Simulation summary

The (100) surface of PtNiGeSi (Pmn21) (3.5 Å film) was studied in GGA-PBEsol, where its specific surface energy equals 1.41 J m-2.
Within PW91, a neutral As-on-Ga antisite (site 1 of 5) in Ga5AlP4As2 (P3m1) (36-atom cell, from the pure elements) (remark: doubtful: it includes the strain energy of another functional's geometry) is found to have a formation enthalpy of 1.75 eV.
Within r²SCAN, N at the C position (N(C)) in C6 Li1 (Cmmm, No. 65) (1 in 24) (remark: doubtful: it includes the strain energy of another functional's geometry) is found to have a ΔE_sub of 1.44 eV.
Within vdW-DF, a (110) slab of D1a WNi4 (12.0 Å film) is found to have a density of states within about 0.2 eV of the Fermi energy of 0.958 states/eV per atom.